r2SCAN+rVV10 predicts that Y2P [R-3m, #166] has a 4d orbital population per Y atom (occupied states) of 2.0, an occupied Y 4d band centre relative to E_F of -1.88 eV, a 3p orbital population per P atom (occupied states) of 3.9 and an occupied P 3p band centre relative to E_F of -3.17 eV.
r2SCAN predicts that Sc6RhAg [I4/mmm] has a 3d orbital population per Sc atom (occupied states) of 1.8, an occupied Sc 3d band centre relative to E_F of -1.24 eV, a 4d orbital population per Rh atom (occupied states) of 8.5, an occupied Rh 4d band centre relative to E_F of -2.64 eV, a 4d orbital population per Ag atom (occupied states) of 9.7 and an occupied Ag 4d band centre relative to E_F of -5.71 eV.
r2SCAN gives ScY4La4 [I4/mmm, #139] a 3d orbital population per Sc atom (occupied states) of 1.6 and an occupied Sc 3d band centre relative to E_F of -0.80 eV.
r2SCAN gives NaAl(CO3)(OH)2 (sodium aluminum carbonate hydroxide) [Imma, #74] a 2p orbital population per O atom (occupied states) of 5.0 and an oxygen 2p band centre (filled states only, valence band top at zero) of -3.05 eV.
r2SCAN gives In2Ag2SiS6 [Cc, #9] a 4d orbital population per Ag atom (occupied states) of 9.9, a silver 4d band centre (filled states only, valence band top at zero) of -2.60 eV, a 5s orbital population per In atom (occupied states) of 1.0, an indium 5s band centre (filled states only, valence band top at zero) of -6.36 eV, a 5p orbital population per In atom (occupied states) of 1.5 and a 3p orbital population per Si atom (occupied states) of 2.2.
r2SCAN gives ordered Hf0.75Ti0.25 [P6_3/mmc, #194] a 5d orbital population per Hf atom (occupied states) of 3.1, an occupied Hf 5d band centre relative to E_F of -1.77 eV, a 3d orbital population per Ti atom (occupied states) of 2.8 and an occupied Ti 3d band centre relative to E_F of -1.41 eV.
r2SCAN gives AlOsFeTa [F-43m, #216] a 3p orbital population per Al atom (occupied states) of 2.4 and an aluminum 3p band centre (filled states only, valence band top at zero) of -3.94 eV.
r2SCAN predicts that Bi2Pd8Te [C2/m, #12] has a 5s orbital population per Te atom (occupied states) of 1.7, an occupied Te 5s band centre relative to E_F of -12.66 eV, a 5p orbital population per Te atom (occupied states) of 3.9 and an occupied Te 5p band centre relative to E_F of -5.29 eV.